{"compound": "Al2LaBaO6", "space_group": "Fm-3m, #225", "system": "neutral O vacancy (VO), 40-atom host supercell, chemical potentials taken from the elemental phases", "method": "MS-B86bl", "remark": "doubtful: it includes the strain energy of another functional's geometry", "E_f [eV]": -0.09}
{"compound": "Ni3MgF8", "space_group": "R-3m, #166", "method": "rev-vdW-DF2", "calculated band gap Eg [eV]": 1.26}
{"compound": "SiSn(001) surface", "space_group": "P4322, #95", "system": "4.5-Å-thick slab passivated with hydrogen", "method": "PBEsol", "EA [eV]": 3.14}
{"compound": "RuIr2NiAl4", "space_group": "P4mm", "system": "Cu substituting for Ir (14-fold site), 1 in 8", "method": "SevenNet-0 (machine-learned potential)", "ΔE_sub [eV]": 1.16}